DFT results

PET-OMat-S (machine-learned potential) run on ordered In0.5Al0.5P0.5Sb0.5 (P3m1) (remark: without LO-TO splitting) finished: highest-frequency Γ mode without LO–TO splitting = 395 cm-1
r²SCAN run on Ru2PtNi2Al5 (P4/mmm) finished: electronic density of states near the Fermi level (within about 0.2 eV) = 0.392 states/eV per atom
r²SCAN run on ZrTiN2 (P4/mmm), neutral Zr vacancy, 32-atom cell finished: electronic density of states near the Fermi level (within about 0.4 eV) = 0.393 states/eV per atom
PET-MAD-S 1.6+D3(BJ) (machine-learned potential) run on ordered In0.5Ga0.5Se (P63mc), ultrathin sheet, layer number N = 1 finished: formation energy from the elements = -0.59 eV atom⁻¹